{"formula": "TiAl₃", "sg": "I4/mmm", "case": "interstitial iodine diffusion, at the energy minimum I displaces one Al atom and sits on its lattice site", "xc": "r²SCAN", "remark": "not checked against measurements; the lowest interstitial has a host atom off its site, which may take a high barrier to reach; a lower, broken-up form of the interstitial isn't counted; the small cell strains the saddle, raising its energy; a lower path may have been missed; reaching this path from the most stable site may cost more", "migration barrier for diffusion within the (001) plane (without zero-point energy) [eV]": 2.32, "migration barrier for diffusion within the (001) plane (with zero-point energy) [eV]": 2.32}
{"formula": "V₂AlC", "sg": "P6₃/mmc", "case": "interstitial oxygen diffusion", "xc": "RPBE on rescaled r²SCAN geometries", "remark": "not checked against measurements", "migration barrier for diffusion within the (001) plane (without zero-point energy) [eV]": 1.84, "migration barrier for diffusion within the (001) plane (with zero-point energy from r2SCAN) [eV]": 1.81}